First-principles data

Within r²SCAN+rVV10, orthorhombic SSbSc₂ (111) (Pnma) is found to have a surface energy of 1.11 J/m².
The (100) surface of CaY2BeO5 (Pna21) was studied in r2SCAN meta-GGA (remark: may be polar), where its surface energy equals 1.75 J/m².
triclinic AlCu₂InSSe₃ (101̄) (P1) was studied in r2SCAN meta-GGA, where its surface energy equals 0.46 J/m².
tetragonal intermetallic Co₁₄Cu (110) (P4₂/mnm) was studied in r2SCAN meta-GGA, where its surface energy equals 2.32 J/m².
Within r²SCAN+rVV10, the (112̄0) surface of rhombohedral barium fluoride (Ba₂F₅) (R3̄m) (remark: may be polar) is found to have a surface energy of 0.60 J/m².
Within r2SCAN meta-GGA, the (230) surface of orthorhombic silver zinc gallium oxide (AgZn₂GaO₄) (Pmn2₁) is found to have a surface energy of 0.88 J/m².
Within DFT-LDA, inverse spinel magnesium indium sulfide (011) (Imma) is found to have a surface energy of 0.69 J/m².
monoclinic BaO₆PbSi₂ (101̄) (P2₁) was studied in r2SCAN meta-GGA, where its surface energy equals 0.62 J/m².
The (211) surface of tetragonal palladium selenide (Pd₈Se) (I4/mmm) was studied in r2SCAN meta-GGA, where its surface energy equals 1.13 J/m².
monoclinic KP₂S₆Sb (101̄) (P2₁) was studied in r2SCAN meta-GGA, where its surface energy equals 0.10 J/m².
Within DFT (PBEsol), the (310) surface of cubic scandium thallium boride (Sc₃TlB) (Pm3̄m) is found to have a surface energy of 1.54 J/m².
The (01-11) surface of BaCa7Mg4O12 (P3m1) was studied in r2SCAN meta-GGA, where its surface energy equals 0.57 J/m².
Within r2SCAN meta-GGA, monoclinic intermetallic Th₅Co₂ (110) (C2/c) (ISPIN = 1) (remark: perhaps lowered by a distortion) is found to have a surface energy of 1.28 J/m².
Within r²SCAN+D4, the (021) surface of orthorhombic niobium telluride (NbTe₅) (Cmcm) is found to have a surface energy of 0.24 J/m².
tetragonal intermetallic Zr₄PdGa (211) (I422) was studied in r2SCAN meta-GGA, where its surface energy equals 1.69 J/m².
Within r2SCAN meta-GGA, cubic intermetallic Ti₃Pd (321) (Pm3̄n) is found to have a surface energy of 2.08 J/m².
The (210) surface of tetragonal gallium titanium nitride (GaTi₈N₄) (I4/m) was studied in r2SCAN meta-GGA, where its surface energy equals 2.23 J/m².
The (331) surface of cubic magnesium cobalt silicide (MgCo₇Si₁₆) (Fm3̄m) (ISPIN = 1) was studied in r2SCAN meta-GGA (remark: perhaps lowered by a distortion), where its surface energy equals 1.43 J/m².
Within r2SCAN meta-GGA, orthorhombic S₂Sc₄Si (011) (Cmcm) is found to have a surface energy of 1.09 J/m².
tetragonal intermetallic LaPt₂Zn₄ (110) (P4₂/mnm) was studied in r2SCAN meta-GGA, where its surface energy equals 1.25 J/m².
The (011) surface of YBiFe6(BO3)8 (P2) was studied in r²SCAN+U, where its surface energy equals 0.83 J/m².
The (001) surface of SmMg2Pt (Cmcm) was studied in r2SCAN meta-GGA, where its surface energy equals 0.97 J/m².
Within r2SCAN meta-GGA, the (100) surface of monoclinic lanthanum bismuth oxide (La₂BiO₅) (P2₁/c) is found to have a surface energy of 0.39 J/m².
Within r2SCAN meta-GGA, the (112) surface of Cu2BeSnTe4 (I-4) (remark: may be polar) is found to have a surface energy of 0.38 J/m².
tetragonal intermetallic RuAl₄ (112) (P4̄2₁c) was studied in r2SCAN meta-GGA, where its surface energy equals 1.43 J/m².
Within r2SCAN meta-GGA, orthorhombic intermetallic HfNb₂Re (101) (Immm) is found to have a surface energy of 2.73 J/m².
monoclinic intermetallic Ti₃Pd₇ (100) (C2/m) was studied in r2SCAN meta-GGA, where its surface energy equals 1.85 J/m².
Within r²SCAN+rVV10, the (2-10) surface of Ca35NbN12Te18 (P1) is found to have a surface energy of 0.71 J/m².
triclinic intermetallic Ta₃Ni₇ (101) (P1̄) (ISPIN = 1) was studied in r2SCAN meta-GGA, where its surface energy equals 2.85 J/m².
trigonal Ca₃Ga₃Ge₂O₁₄Ta (022̄1) (P321) was studied in r2SCAN meta-GGA, where its surface energy equals 1.18 J/m².
orthorhombic scandium vanadate (111) (Cmcm) was studied in r2SCAN meta-GGA, where its surface energy equals 0.85 J/m².
tetragonal intermetallic LaMg₈Al₄ (321) (I4/mmm) was studied in r2SCAN meta-GGA, where its surface energy equals 0.82 J/m².